Sc2GaBN4 (space group P1) by DFT-PBEsol (remark: doubtful: a reported test of magnetic order or of stability may not show what is said of it) → theoretical band gap Eg 1.54 eV
GeYZr(100) surface (space group P4/nmm, no. 129), 16.5 Å film by HSE12s (remark: doubtful: it includes the strain energy of another functional's geometry) → surface energy per unit area 1.61 J m⁻²
layered perovskite O₄RuSr₂(001) surface, 6.3 Å film by vdW-DF-cx (remark: doubtful: it includes the strain energy of another functional's geometry) → surface energy per unit area 0.94 J m⁻²
Co3Al2Si (space group P4/mmm), Sn substituting for Al, 1 in 8 by HISS → mean density of states in a window of roughly ±0.4 eV centred on EF 0.232 states/eV per atom, electron spin polarization in an energy window around EF -2.97 %, total magnetization of the cell 9.051 Bohr magnetons, highest spin magnetic moment among all atomic sites 1.125 Bohr magnetons
Ga4N3P, (11-20) film, about 8 Å thick (on the ordered crystal's own axes), with Sb for the outermost P by DFT-PBEsol → mean nearest-neighbour distance 1.973 Å, z_max − z_min of the atomic positions 8.927 Å, distance from a substituent to the closest unsubstituted atom of the slab 2.528 Å
Sc2Cu2Bi (space group P4/mbm), (101) surface, 5.0 Å film by DFT (LDA) → electron work function 3.13 eV
Fe2Ir9Ni (space group P4/mmm), Pd substituting for Ni, 1 in 4 by DFT (r2SCAN) → mean density of states in a window of roughly ±0.4 eV centred on EF 1.031 states/eV per atom, electron spin polarization in an energy window around EF 11.39 %, highest spin magnetic moment among all atomic sites 3.291 Bohr magnetons
double perovskite La₂LiO₆Sb, neutral Li vacancy, 40-atom cell, from the pure elements by WC (remark: doubtful: it includes the strain energy of another functional's geometry) → energy of formation 5.58 eV